Computed values

Within r²SCAN+rVV10, C22H42N4NiO6 (P-1) is found to have an effective mass of electrons in the [110] direction of 5.9 m_e.

C3H5N3O4S (P-1) was studied in r²SCAN+rVV10, where its electron eff. mass (23° off the (100) normal) equals 3.2 m_e, its electron effective mass at 13° from the c axis equals 4.9 m_e and its m_e* at 3° from the (010) plane normal equals 32 m_e.

Within r²SCAN+rVV10, Na2Ca3Br8 (C2/m) is found to have an electron effective mass at 7° from the c axis of 0.39 m_e, an effective electron mass in the b direction of 0.41 m_e and an electron eff. mass (7° off the (100) normal) of 0.47 m_e.

MoO(PO4) (Pnma) was studied in r²SCAN+U, where its effective electron mass in the b direction equals 1.0 m_e, its m_e*[100] equals 1.1 m_e and its electron effective mass along [001] equals 32 m_e.

RbRaUO4 (I4mm) was studied in r²SCAN+U, where its m_n* parallel to the (001) plane equals 2.0 m_e and its electron effective mass along [001] equals 26 m_e.

SnV3O8 (Cm) was studied in r²SCAN+U, where its m_e* (2° from c*) equals 3.0 m_e, its effective electron mass in the b direction equals 3.9 m_e and its electron effective mass m_e* at 2° from a equals 19 m_e.

Rb2NaBr3 (C2/c) was studied in r²SCAN+rVV10, where its electron effective mass along [001] equals 0.37 m_e, its effective electron mass in the b direction equals 0.38 m_e and its effective mass of electrons normal to the (100) plane equals 0.38 m_e.

Within r²SCAN+rVV10, C10H8N2O7P2Sn3 (P-1) is found to have an electron effective mass m_e* at 4° from a of 1.8 m_e, a m_e* at 14° from the (010) plane normal of 6.5 m_e and a m_e* (3° from c*) of 24 m_e.